DFT results

crystal; symmetry; system; method; remark; result
MgCd2Cl6; -; neutral V_Cl defect (next to 1 Cd and 2 Mg) in a sheet, 27-atom supercell; r2SCAN meta-GGA; -; "total spin magnetic moment of the cell 1 μB; largest local magnetic moment (spin contribution) 0.311 μB"
BaLaAlS4; P21/m; Zr substituting for La, 1 in 4; r2SCAN meta-GGA; -; "total spin magnetic moment of the cell 1 μB; largest local magnetic moment (spin contribution) 0.538 μB"
Hg7STe6; I-4m2, tetragonal; neutral Hg_Te defect (site 3 of 3), 28-atom supercell; r²SCAN+rVV10; doubtful: the moment doesn't fit the electron count, so bands are partly filled on this k-mesh; "total spin magnetic moment of the cell 0.816 μB; largest local magnetic moment (spin contribution) 0.053 μB"
ceria (CeO2); -; C_O defect, with 2.5% carbon; PBEsol+SOC; -; "total spin magnetic moment of the cell 1.991 μB; largest local magnetic moment (spin contribution) 0.661 μB; highest atom-resolved orbital moment mL in absolute value 0.008 μB"
ordered CdS0.4Se0.6; Cm, monoclinic; Al_Cd defect (site 4 of 5), 1 out of 15; MS2; doubtful: the moment doesn't fit the electron count, so bands are partly filled on this k-mesh; "total spin magnetic moment of the cell 0.555 μB; largest local magnetic moment (spin contribution) 0.035 μB"
tetragonal potassium niobate; -; Ge_Nb defect, 1 out of 8; DFT (PBEsol); doubtful; "total spin magnetic moment of the cell 0.119 μB; largest local magnetic moment (spin contribution) 0.021 μB"
magnesium metavanadate; C2/m, monoclinic; H_O defect (2-fold site), 1 out of 36; HISS; -; "total spin magnetic moment of the cell 1 μB; largest local magnetic moment (spin contribution) 0.778 μB"
Ni2Mo3O8; P6_3mc, hexagonal; Cr_Ni defect (4-fold site), 1 out of 4; r2SCAN meta-GGA; doubtful: the moment doesn't fit the electron count, so bands are partly filled on this k-mesh; "total spin magnetic moment of the cell 9.851 μB; largest local magnetic moment (spin contribution) 2.905 μB"
GaBAs2; P3m1, trigonal; neutral V_As defect (next to 1 B and 3 Ga), 36-atom supercell; rMS-RPBEl; doubtful; "total spin magnetic moment of the cell 0.250 μB; largest local magnetic moment (spin contribution) 0.108 μB"
2H-copper aluminum oxide; P6_3/mmc, hexagonal; Br_O defect, 1 out of 16; DFT (PBEsol); doubtful; "total spin magnetic moment of the cell 0.085 μB; largest local magnetic moment (spin contribution) 0.018 μB"
wolframite-type zinc molybdate; -; Ge_Mo defect, 1 out of 4; r2SCAN meta-GGA; -; "total spin magnetic moment of the cell 2 μB; largest local magnetic moment (spin contribution) 0.750 μB"
cadmium ferrite; I4_1/amd, tetragonal; neutral V_O defect, 28-atom supercell; BLYP; doubtful; "total spin magnetic moment of the cell 0.203 μB; largest local magnetic moment (spin contribution) 3.836 μB"
ordered HfS0.25Se1.75; Pm, monoclinic; neutral V_Se defect (site 3 of 7), 24-atom supercell; rVV10; doubtful; "total spin magnetic moment of the cell 0.442 μB; largest local magnetic moment (spin contribution) 0.028 μB"
VTiTaO6; P4_2nm, tetragonal; neutral vanadium antisite on the Ti site, 36-atom supercell; r2SCAN meta-GGA; -; "total spin magnetic moment of the cell 9 μB; largest local magnetic moment (spin contribution) 1.555 μB"
Bi3InTe6; Cm, monoclinic; Zr_Bi defect (site 3 of 3), 1 out of 9; MS0; doubtful; total spin magnetic moment of the cell 0.953 μB
HfSnSe2Te2; P-3m1, trigonal; vanadium substitutional on Hf, 1 out of 4; rVV10; doubtful; total spin magnetic moment of the cell 1.511 μB
GaAl5P4As2; P3m1, trigonal; neutral V_P defect (site 4 of 4), 36-atom supercell; BEEF-vdW; doubtful; total spin magnetic moment of the cell 1 μB
delafossite copper indium oxide; R-3m, rhombohedral; Ag_In defect, 1 out of 7; DFT (PBEsol); -; "total spin magnetic moment of the cell 2 μB; largest local magnetic moment (spin contribution) 0.463 μB"
La5YO9; P31m, trigonal; Sr_La defect (7-fold site), 1 out of 10; DFT (PBEsol); doubtful: the moment doesn't fit the electron count, so bands are partly filled on this k-mesh; "total spin magnetic moment of the cell 0.750 μB; largest local magnetic moment (spin contribution) 0.072 μB"
Ga4NP3; R3m; Si substituting for P (site 2 of 3), 1 in 12; r2SCAN meta-GGA; doubtful: the moment doesn't fit the electron count, so bands are partly filled on this k-mesh; "total spin magnetic moment of the cell 0.631 μB; largest local magnetic moment (spin contribution) 0.104 μB"
Mg6SnO8; Fm-3m, cubic; Ag_Mg defect, 1 out of 24; optB86b-vdW+U; -; "total spin magnetic moment of the cell 0.998 μB; largest local magnetic moment (spin contribution) 0.428 μB"
ZnC4H2O4; C2/c, monoclinic; P_C defect (next to 1 H), 1 out of 16; DFT (PBEsol); -; "total spin magnetic moment of the cell 1 μB; largest local magnetic moment (spin contribution) 0.135 μB"
CaCoOS; Cmc2_1, orthorhombic; neutral H_i defect, 32-atom supercell; r²SCAN+rVV10; -; "total spin magnetic moment of the cell 1 μB; largest local magnetic moment (spin contribution) 2.267 μB"
MgCd2Zn3Se6; P3m1, trigonal; neutral V_Cd defect (site 2 of 2), 36-atom supercell; DFT (PBEsol); doubtful: the moment doesn't fit the electron count, so bands are partly filled on this k-mesh; "total spin magnetic moment of the cell 0.546 μB; largest local magnetic moment (spin contribution) 0.064 μB"